Calculated properties

Na2TaVSe4 (space group P-6m2), (11-20) slab, 8.6 Å film / vdW-DF / maximum site-projected spin moment 2.515 Bohr magnetons